Simulation summary

Within r²SCAN, barium silicide (BaSi) in Cmcm is found to have an average interband contribution to Im(ε) in the 800–2500 nm range of 12. sodium chromium vanadium selenide (Na3CrV3Se8) in R-3m was studied in r²SCAN, where its minimum Cr–Se interatomic distance equals 2.56 Å, its minimum V–Se interatomic distance equals 2.56 Å and its minimum Na–Se interatomic distance equals 2.95 Å. Hf2Co in C2/m was studied in r²SCAN, where its Bader volume averaged over Hf sites equals 17.6 Å³ and its Bader volume averaged over Co sites equals 18.8 Å³. Within r2SCAN+U, rubidium sodium neptunium fluoride (RbNaNpF6) in P-31c is found to have a Rb 4p orbital occupancy per atom of 6.0, an occupied Rb 4p band center relative to the valence band maximum of -8.81 eV, a Np 6d orbital occupancy per atom of 1.2, an occupied Np 6d band center relative to the valence band maximum of -4.30 eV, a Np 5f orbital occupancy per atom of 3.6 and an occupied Np 5f band center relative to the valence band maximum of -0.80 eV.